Relaxed structures from a DFT study of Ga on Al's site near the interface of amorphous Al2O3 on amorphous InGaZnO4

They can include metastable forms and reference structures, such as a clean host or a free molecule. Learned potentials proposed many of the starting structures, and made any amorphous part.

A periodic cell (Al103Ga41In40O316Zn40), relaxed in HSE06:
540
Lattice="11 11 0 -11 11 0 0 0 25.6374" pbc="T T T"
O -3.421 9.462 0.215
O 7.577 9.463 0.218
O 0.261 9.906 0.223
O 0.263 20.907 0.234
Ga -2.695 3.755 0.299
Ga -2.695 14.75 0.304
In 2.603 3.929 0.514
In 2.586 14.951 0.486
O -5.3 7.197 0.641
O 5.7 7.194 0.641
Zn 6.907 11.225 0.646
Zn -4.087 11.223 0.654
Zn -7.451 11.533 0.667
Zn 3.538 11.546 0.663
In -1.592 9.069 1.044
In -1.595 20.068 1.049
O -1.992 5.319 1.076
In -7.421 7.519 1.061
In 3.577 7.512 1.06
O 1.395 7.724 1.121
Ga -5.305 16.311 1.07
O -2.016 16.324 1.078
Ga 5.686 16.31 1.065
In -0.044 17.129 1.145
O 1.39 18.705 1.109
In -0.026 6.142 1.179
O -5.151 14.219 1.172
O 5.831 14.216 1.167
O 3.846 5.391 1.3
O 3.836 16.399 1.279
O -1.93 2.678 1.61
Zn -0.021 2.881 1.644
O -7.661 9.8 1.585
O 3.341 9.811 1.577
O 3.052 13.209 1.632
O -1.916 13.681 1.612
Zn -0.006 13.879 1.615
O 0.387 0.949 1.737
O 0.389 11.947 1.722
O -7.917 13.189 1.652
Zn -9.54 9.631 1.825
Zn 1.462 9.655 1.818
O 0.92 4.463 2.199
O 0.922 15.468 2.18
O -5.191 11.281 2.32
O 5.814 11.281 2.317
O -1.341 7.53 2.521
O 8.81 10.55 2.49
O -2.194 10.556 2.481
O -1.339 18.526 2.518
Ga -5.19 13.101 2.566
Ga 5.816 13.1 2.563
O -4.615 5.562 2.851
Zn -2.554 5.789 2.926
O -4.615 16.567 2.859
Zn -2.555 16.794 2.933
O -6.702 7.695 3.071
O 4.294 7.7 3.068
Ga -0.63 11.285 3.085
Ga 10.373 11.276 3.096
Ga -8.144 13.008 3.449
Ga 2.85 13.017 3.432
Zn -2.148 2.849 3.523
O 0.412 9.719 3.49
In -6.725 9.87 3.465
In 4.275 9.875 3.456
Zn -2.146 13.853 3.52
O 0.416 20.711 3.495
O 1.066 6.708 3.7
O 1.075 17.707 3.703
O -3.833 13.042 3.814
O 7.165 13.041 3.816
O -6.391 13.661 3.887
O 4.607 13.658 3.877
Ga 1.357 4.864 3.977
Ga -0.249 7.973 3.952
Zn -5.999 15.672 3.98
Zn 5.006 15.667 3.977
Ga 1.358 15.864 3.963
Ga -0.248 18.961 3.95
In -3.615 10.903 4.133
In 7.385 10.9 4.134
O -8.087 11.335 4.139
O 2.909 11.342 4.121
O -1.701 4.544 4.261
Zn 2.885 7.112 4.261
In -4.982 7.324 4.286
In 6.015 7.327 4.287
O -1.698 15.545 4.264
Zn 2.892 18.104 4.268
O 1.653 2.996 4.376
O -4.968 9.381 4.405
O 6.027 9.383 4.405
O 1.645 13.998 4.363
O -0.882 1.448 4.488
O -0.884 12.449 4.484
O 3.215 5.177 4.569
O 3.219 16.169 4.561
O -3.106 6.901 5.01
Zn -9.385 10.163 5.041
Zn 1.615 10.176 5.032
O -3.107 17.903 5.012
O -8.023 8.816 5.13
O 2.972 8.822 5.127
O -2.25 10.069 5.506
O 8.75 10.069 5.509
Ga -5.293 13.401 5.51
Ga 5.704 13.397 5.505
O -4.826 15.204 5.528
O 6.175 15.199 5.525
Zn 0.136 2.948 5.681
O -0.374 8.109 5.744
Zn 0.132 13.955 5.675
O -0.373 19.106 5.742
O 0.859 4.907 5.889
O -4.426 11.872 5.942
O 6.573 11.87 5.941
O 0.862 15.908 5.883
In -2.757 5.006 5.955
In -2.756 16.008 5.956
O -5.943 6.834 6.122
O 5.056 6.837 6.122
In 2.792 4.033 6.379
In 2.792 15.032 6.372
In -1.228 11.537 6.491
In 9.772 11.534 6.497
In -2.347 8.228 6.572
O -6.859 13.322 6.59
O 4.139 13.319 6.585
In -2.345 19.227 6.574
Zn 0.279 6.54 6.723
O -10.176 10.733 6.729
O 0.824 10.735 6.725
Zn 0.281 17.538 6.722
In -7.126 8.293 6.937
In 3.869 8.296 6.933
O -1.263 2.595 7.042
O -1.265 13.597 7.038
Zn -8.253 11.938 7.117
Zn 2.743 11.939 7.117
O 1.498 2.534 7.196
O 1.495 13.535 7.189
O -6.845 10.39 7.299
O 4.153 10.392 7.297
Zn -5.366 5.395 7.386
O -1.609 6.307 7.369
Zn -5.366 16.397 7.385
O -1.607 17.306 7.37
O 1.73 7.696 7.615
O 1.732 18.695 7.616
In -4.626 10.819 7.674
In 6.373 10.818 7.674
O -3.566 4.433 7.786
O -3.941 8.814 7.808
O 7.06 8.814 7.809
O -3.566 15.433 7.787
Ga 0.82 9.31 7.923
Ga 0.822 20.309 7.928
O 3.991 4.495 8.007
O 3.99 15.494 8.001
O -2.558 11.421 8.155
O 8.441 11.421 8.158
In -2.908 13.558 8.513
In 8.091 13.558 8.513
Ga -6.583 13.719 8.564
Ga 4.416 13.719 8.559
O -0.864 9.062 8.658
O -4.914 12.891 8.659
O 6.085 12.891 8.656
O -0.864 20.06 8.656
In 0.247 3.019 8.819
In 0.247 14.019 8.815
Zn -2.441 5.513 9.014
O -6.798 8.326 9.03
O 4.2 8.326 9.026
Zn -2.439 16.511 9.015
O -7.659 12.166 9.117
O 3.339 12.169 9.116
Ga -7.109 10.22 9.192
Ga 3.889 10.221 9.19
O -5.082 6.111 9.278
O 5.917 6.112 9.277
O -9.019 9.77 9.354
O 1.979 9.771 9.351
O -0.028 1.094 9.557
O -1.558 3.793 9.637
Zn 2.253 7.596 9.581
In -4.701 8.138 9.645
In 6.297 8.138 9.643
O -0.028 12.094 9.554
O -1.557 14.791 9.637
Zn 2.254 18.593 9.582
O -5.295 10.381 9.786
O 5.703 10.382 9.785
O 1.662 3.905 10.023
In -1.627 10.926 9.991
In 9.371 10.928 9.995
O 1.663 14.903 10.02
Zn -9.324 11.514 10.147
Zn 1.675 11.513 10.147
O -2.672 7.059 10.228
Ga -1.013 7.91 10.157
O -2.672 18.057 10.227
Ga -1.014 18.907 10.154
Ga 4.698 5.297 10.368
O 0.485 6.928 10.403
O -6.489 14.44 10.377
O 4.514 14.44 10.373
Ga 4.702 16.297 10.372
O 0.486 17.927 10.403
Zn -4.856 12.235 10.558
Zn 6.141 12.238 10.556
O -2.906 12.501 10.593
O 8.092 12.503 10.593
O 3.219 6.431 10.768
O 3.221 17.431 10.769
Ga 2.863 3.032 11.195
Ga 2.865 14.029 11.19
O -1.256 9.376 11.319
O -1.257 20.373 11.316
In 1.186 5.33 11.614
In 1.188 16.327 11.612
In -1.806 2.846 11.741
O -8.82 12.424 11.722
O 2.179 12.424 11.72
In -1.807 13.844 11.742
O -7.617 9.365 11.862
O 3.381 9.364 11.859
O -5.556 5.936 12.032
O 5.443 5.935 12.029
Zn -3.456 6.273 11.977
Ga -6.775 7.521 11.988
Ga 4.224 7.521 11.986
O -5.107 8.487 11.957
O 5.893 8.487 11.955
Zn -3.458 17.27 11.974
O -5.741 12.216 12.242
O 5.256 12.216 12.24
O -0.058 3.697 12.267
O -0.058 14.697 12.267
O -2.886 4.518 12.401
Zn -6.008 10.332 12.422
Zn 4.991 10.332 12.419
O -2.886 15.517 12.402
O 2.838 4.27 12.521
O 2.84 15.266 12.517
O -0.869 1.09 12.797
O -0.868 12.091 12.8
Ga 0.952 1.271 13.071
Ga -1.208 8.941 13.119
Ga 0.953 12.274 13.072
Ga -1.209 19.935 13.115
O -2.703 7.757 13.218
O -2.704 18.754 13.217
Ga -8.714 9.112 13.346
Ga 2.287 9.113 13.346
Zn 4.355 4.903 13.44
O 0.542 8.281 13.44
Zn 4.352 15.903 13.441
O 0.542 19.278 13.436
O 3.271 7.359 13.522
O 3.267 18.356 13.523
O 0.588 5.618 13.656
Ga -5.062 13.038 13.698
Ga 5.936 13.038 13.697
O 0.598 16.614 13.656
Ga -4.314 8.437 13.767
Ga 6.685 8.434 13.766
O -3.211 13.184 13.786
O 7.786 13.183 13.783
O -9.462 10.751 13.928
O 1.542 10.755 13.927
O -5.126 14.84 14.027
O 5.873 14.84 14.025
Al 0.06 3.999 14.054
Al -3.244 4.056 14.064
O -4.754 10.185 14.08
O 6.244 10.183 14.078
Al 0.059 14.999 14.053
Al -3.244 15.057 14.066
O 1.018 2.543 14.344
O 1.017 13.545 14.347
O -1.512 9.937 14.611
O 9.486 9.935 14.604
Al 0.645 6.984 14.667
Al 0.652 17.982 14.663
O -1.554 3.812 14.846
In -1.693 12.067 14.796
In 9.304 12.066 14.792
O -1.553 14.819 14.849
O -3.524 5.576 15.044
O -3.526 16.576 15.046
O -7.888 9.229 15.12
O 3.115 9.232 15.12
O -5.255 7.605 15.222
O 5.749 7.605 15.226
Al -7.351 7.506 15.335
Al 3.65 7.508 15.335
O 4.134 5.7 15.355
O 5.317 12.449 15.378
O -5.68 12.451 15.38
O 4.132 16.698 15.356
O -0.798 7.238 15.628
O -0.797 18.236 15.615
Al -9.049 10.438 15.669
Al 1.953 10.441 15.667
Al -4.813 10.932 15.678
Al 6.185 10.93 15.676
Al -5.165 5.682 15.823
O 1.981 6.776 15.752
Al -5.165 16.684 15.829
O 1.98 17.775 15.757
O 3.082 3.408 15.85
O 3.079 14.408 15.853
Al 1.415 2.53 16.092
O 0.674 4.27 16.119
Al 2.46 5.053 16.095
Al -2.365 6.495 16.069
Al -1.167 8.976 16.073
Al 1.411 13.531 16.096
O 0.674 15.272 16.129
Al 2.458 16.053 16.102
Al -2.359 17.491 16.064
Al -1.166 19.971 16.061
O -3.176 11.32 16.226
O 7.823 11.317 16.222
O -8.752 12.002 16.318
O 2.246 12.004 16.322
O 8.194 8.246 16.375
O -2.813 8.251 16.37
O 0.472 9.666 16.38
Al -6.397 13.761 16.423
Al 4.6 13.759 16.421
O 0.468 20.662 16.382
O -0.467 1.874 16.459
O -0.467 12.878 16.461
Al -1.167 3.575 16.663
Al -1.166 14.58 16.668
O -5.467 9.752 16.798
O 5.536 9.75 16.8
O -5.246 15.099 16.784
O 5.753 15.097 16.777
Al -4.492 8.215 16.93
Al 6.514 8.215 16.934
O -2.067 5.139 17.2
O -2.917 13.811 17.247
O 8.082 13.806 17.245
O -2.066 16.145 17.204
O -7.033 7.666 17.299
O 3.964 7.668 17.295
O -4.339 6.388 17.356
O -4.34 17.387 17.365
Al -3.714 4.316 17.619
Al -3.71 15.323 17.625
O -8.271 10.163 17.699
O 2.73 10.166 17.702
Al -6.808 9.313 17.849
Al 4.193 9.313 17.847
Al -3.099 12.157 17.778
Al 7.901 12.151 17.776
O 2.525 5.221 17.862
O -6.702 12.931 17.935
O 4.299 12.932 17.934
O 2.528 16.218 17.872
O 1.539 2.578 18.064
Al 0.987 9.586 18.089
Al -8.365 12.055 18.15
O 1.54 13.581 18.073
Al 0.984 20.581 18.092
Al 2.635 12.057 18.152
Al 2.734 6.883 18.333
Al 2.737 17.882 18.339
O -0.676 3.515 18.497
O -0.678 14.516 18.504
Al -0.111 1.791 18.638
Al 1.152 4.309 18.622
O 1.372 7.949 18.567
O -0.812 9.1 18.555
Al -0.111 12.795 18.649
Al 1.147 15.313 18.629
O 1.377 18.949 18.574
O -0.806 20.095 18.574
O -4.279 8.49 18.714
O 6.729 8.491 18.716
O -4.511 11.539 18.651
O 6.489 11.536 18.651
O -10.13 11.206 18.833
O 0.868 11.208 18.837
O -1.673 11.817 18.755
O 9.328 11.813 18.752
O 0.121 5.748 18.912
O 0.115 16.753 18.897
Al -3.802 6.779 19.14
Al -3.796 17.781 19.148
Al -1.548 5.053 19.194
Al -1.542 16.052 19.214
O -3.549 4.748 19.324
O -2.062 6.838 19.3
Al -0.312 7.443 19.269
O -3.536 15.745 19.334
O -2.06 17.835 19.333
Al -0.307 18.44 19.282
Al -5.881 12.512 19.475
Al 5.119 12.509 19.473
O -6.453 9.354 19.633
O 4.55 9.352 19.632
Al -1.517 10.307 19.651
Al 9.484 10.307 19.657
Al -4.622 9.968 19.79
Al 6.38 9.967 19.792
O 3.471 6.744 19.939
O -7.664 11.89 19.892
O 3.341 11.887 19.889
O 3.467 17.745 19.948
O 1.904 4.235 20.319
O 1.872 15.253 20.342
O 0.453 1.916 20.441
O -5.047 6.393 20.356
O 5.955 6.39 20.357
O -3.006 10.166 20.497
O 7.994 10.17 20.503
O 0.45 12.918 20.453
O -5.017 13.808 20.457
O 5.98 13.806 20.454
Al -6.152 7.77 20.738
Al 4.848 7.768 20.736
Al -10.029 11.202 20.718
Al 0.968 11.202 20.722
O 2.059 9.759 20.848
Al -4.847 15.627 20.792
Al 6.149 15.627 20.787
O -1.274 4.73 20.926
O -8.94 9.761 20.852
Al -7.249 10.471 20.945
Al 3.749 10.468 20.942
O -5.431 11.358 20.88
O 5.571 11.356 20.881
O -1.232 15.711 20.944
Al 2.951 5.477 21.042
O 0.084 7.495 20.997
O 0.103 18.48 21.009
O -0.564 10.379 21.085
Al 2.948 16.48 21.054
O -0.561 21.383 21.09
Al 1.321 3 21.448
O -4.802 8.791 21.452
O 6.2 8.79 21.453
Al 1.3 14.009 21.471
O 4.374 4.578 21.643
O 4.371 15.575 21.638
Al 0.035 5.792 21.773
Al 1.652 8.172 21.763
Al -4.403 12.668 21.813
Al 6.593 12.664 21.81
Al 0.057 16.783 21.807
Al 1.66 19.175 21.771
O 3.613 8.246 21.999
O -7.385 8.253 22.002
O 1.812 6.288 22.117
Al -3.408 9.621 22.127
Al 7.592 9.621 22.13
O 1.826 17.288 22.149
O -2.741 13.349 22.245
O 8.257 13.337 22.236
O -3.824 4.849 22.306
O -3.815 15.856 22.307
Al -2.14 4.192 22.377
Al -2.129 15.202 22.39
O -10.001 11.476 22.531
O 0.994 11.465 22.533
O -8.316 13.468 22.514
O 2.686 13.456 22.499
O 0.42 4.004 22.551
O 0.441 14.984 22.632
O 3.86 10.935 22.748
O -7.137 10.942 22.751
Al -0.397 10.238 22.869
Al -6.855 14.371 22.919
Al 4.142 14.364 22.909
Al -0.391 21.249 22.873
O -1.945 9.076 22.985
O 9.058 9.084 22.989
O -4.006 11.109 22.997
O 6.993 11.107 23.003
O -1.208 5.943 23.081
O -5.393 13.393 23.125
O 5.604 13.389 23.123
O -1.212 16.943 23.084
O 0.759 8.851 23.27
Al -8.536 11.857 23.305
Al 2.462 11.853 23.3
O 0.763 19.863 23.273
O -5.961 6.46 23.605
O 5.038 6.458 23.606
Al -6.851 7.922 23.627
Al 4.147 7.92 23.625
Al -4.419 5.759 23.712
Al -5.648 10.842 23.717
Al 5.347 10.84 23.717
Al -4.418 16.762 23.712
Al -1.713 7.462 23.756
Al -1.716 18.467 23.754
Al -2.303 12.725 23.86
Al 8.686 12.718 23.859
O -1.729 3.537 24.187
O -3.412 7.161 24.186
O -5.632 9.137 24.235
O 5.365 9.135 24.234
O -1.014 11.529 24.172
O 10 11.547 24.184
O -1.688 14.544 24.195
O -3.413 18.167 24.183
Ga 0.125 3.984 24.32
Al 0.099 14.923 24.322
O -6.931 14.473 24.686
O 4.061 14.476 24.675
O 2.832 8.052 24.759
O 2.833 19.057 24.759
Al 1.043 8.389 25.005
O -8.86 11.522 24.961
O 2.135 11.531 24.957
Al -5.282 13.642 25.02
Al 5.709 13.638 25.018
Al 1.043 19.397 25.006
O -4.305 4.62 25.111
O -4.302 15.617 25.106
O 1.093 5.2 25.25
O -0.729 7.656 25.225
Al -4.442 8.218 25.179
Al 6.555 8.219 25.18
O -5.804 11.808 25.213
O 5.185 11.808 25.21
O 7.492 12.948 25.174
O -3.496 12.957 25.172
O 1.001 16.119 25.217
O -0.731 18.662 25.221
O 0.564 13.56 25.327
O 0.63 2.576 25.39
Al 0.438 0.739 25.506
Al 0.427 11.735 25.485
